DFT results

formula & symmetry & functional & result \\
\hline
Ca$_4$Ni$_2$CuC$_5$ (calcium nickel copper carbide) & C2/m & r²SCAN & nearest neighbours (C–C) 1.29 Å; nearest neighbours (Ni–C) 1.80 Å; nearest neighbours (Cu–C) 1.91 Å; nearest neighbours (Ca–C) 2.54 Å \\
Pu$_3$SnC (plutonium tin carbide) & Pm-3m & r²SCAN & interband ε2 (3 eV) 14; interband ε2 (5 eV) 8.4 \\
Mg5Cu4Ag & P4/mmm & r²SCAN & states at the Fermi level 0.27 per eV per atom \\
La$_2$OsO$_5$ (lanthanum osmium oxide) & I4/m & r2SCAN shifted to the HSE06 gap & calculated onset above band gap 0.14 eV; onset of direct absorption at 10 per μm 2.40 eV; direct absorption at 589 nm 2.8 per μm; efficiency of an ideal solar cell 0.5 μm thick by direct absorption 14.0 % \\